Computed values

formula & symmetry & case & functional & remark & surface energy [J/m²] & observed \\
\hline
CHf4N(100) surface & Cmmm, orthorhombic & 3.8 Å thin film & SevenNet-l3i5 (machine-learned potential) & - & 1.66 & - \\
Hf2N5Ti2Zr(010) surface & Imm2, orthorhombic & 6.6 Å thin film & DFT-PBEsol & - & 1.55 & - \\
CaCdGeP2(11-20) surface & P63mc, hexagonal & 7.9 Å thin film & DFT-r2SCAN & doubtful: it includes the strain energy of another functional's geometry & 0.70 & - \\
ClCu2N2Sc(11-20) surface & P-6m2, hexagonal & 7.9 Å thin film & PET-MAD-S 1.6 (machine-learned potential) & - & 0.71 & - \\
Ba2PtH6 & Cmce & (110) surface, 8.2 Å film & DFT-PBEsol & - & 0.56 & - \\
rock-salt ScN & Fm-3m & (110) surface, 6.3 Å film & DFT (LDA) & doubtful: it includes the strain energy of another functional's geometry & 2.90 & - \\
Hg2PBr & R3m & (11-20) surface, 4.3 Å film & DFT (LDA) & - & 0.25 & - \\
CdSSe4Zn4(100) surface & Imm2, orthorhombic & 8.0 Å thin film & RPBE & doubtful: it includes the strain energy of another functional's geometry & 0.27 & - \\
AgAlAu(11-20) surface & R3m, rhombohedral & 7.4 Å thin film & r2SCAN+rVV10 & doubtful: it includes the strain energy of another functional's geometry & 1.23 & - \\
BLi2Pt3(001) surface & P4332, cubic & 8.4 Å thin film & r2SCAN+rVV10 & doubtful: it includes the strain energy of another functional's geometry & 1.76 & - \\
BiMn2Sb(11-20) surface & P-6m2, hexagonal & 6.3 Å thin film & DFT-PBE & - & 0.84 & - \\
Hg2S2SeZn(11-20) surface & P3m1, trigonal & 6.2 Å thin film & PET-OMat-S (machine-learned potential) & - & 0.18 & - \\
Cu2O6WZr(11-20) surface & R-3, rhombohedral & 5.2 Å thin film & PET-OMAD-S (machine-learned potential) & - & 0.55 & - \\
O5TaV(010) surface & P21/m, monoclinic & 3.7 Å thin film & DFT-r2SCAN & - & 0.60 & - \\
theta-Al2Cu(100) surface & I4/mcm, tetragonal & 9.1 Å thin film & DFT-PBEsol & doubtful: it includes the strain energy of another functional's geometry & 1.49 & - \\
AsGaInN(11-20) surface & R3m, rhombohedral & 5.6 Å thin film & DFT-PBE & doubtful: it includes the strain energy of another functional's geometry & 0.63 & - \\
CoPd(11-20) surface & P-6m2, hexagonal & 5.3 Å thin film & PET-OMat-S (machine-learned potential) & - & 1.70 & - \\
MgN2Zr(11-20) surface & R-3m, rhombohedral & 6.4 Å thin film & rVV10 & doubtful: it includes the strain energy of another functional's geometry & 2.48 & - \\
ClCsFRb(110) surface & P4mm, tetragonal & 9.5 Å thin film & DFT (LDA) & - & 0.16 & - \\
Be4CdS3Se2(11-20) surface & R3m, rhombohedral & 5.4 Å thin film & DFT-r2SCAN & - & 0.44 & - \\
hcp Co(0001) surface & - & 5.9 Å thin film & MEAM (force field) & - & 2.10 & Co (β (HCP), P63/mmc): mean surface energy = 2.1 J/m² \\
BaCdFSb(100) surface & P4/nmm, tetragonal & 4.6 Å thin film & DFT-PBEsol & - & 0.54 & - \\
rock-salt LuSe(110) surface & Fm-3m, cubic & 11.9 Å thin film & PET-OMat-S (machine-learned potential) & - & 0.59 & - \\
C54 Ge2Ti(001) surface & - & 13.1 Å thin film & DFT-r2SCAN & - & 1.65 & - \\
CoNiSi4(100) surface & C2/m, monoclinic & 18.5 Å thin film & DFT-PBE & doubtful: it includes the strain energy of another functional's geometry & 1.26 & - \\
CdHgS2(11-20) surface & R3m, rhombohedral & 6.2 Å thin film & PET-OMat-S (machine-learned potential) & - & 0.29 & - \\
Al3AsP2(100) surface & Pmn21, orthorhombic & 9.9 Å thin film & r2SCAN+D3(BJ) & doubtful: it includes the strain energy of another functional's geometry & 1.11 & - \\
rock-salt LaAs & Fm-3m & (001) surface, 9.2 Å film & revPBE & doubtful: it includes the strain energy of another functional's geometry & 0.47 & - \\
Mg3SSe2 & P3m1 & (11-20) surface, 4.1 Å film & MACE-MPA-0+D3(BJ) (machine-learned potential) & - & 0.57 & - \\
GaInSb2(11-20) surface & P3m1, trigonal & 8.9 Å thin film & PBE+D3(BJ) & doubtful: it includes the strain energy of another functional's geometry & 0.50 & - \\
O4SiSn(100) surface & I-4, tetragonal & 10.5 Å thin film & DFT-r2SCAN & - & 0.70 & - \\
α-quartz SiO2 & P3221 & (0001) surface, 9.1 Å film & PBEsol+D3 & doubtful: it includes the strain energy of another functional's geometry & 2.54 & SiO2 (quartz, P3121): mean surface energy = 0.78 J/m² (powder) \\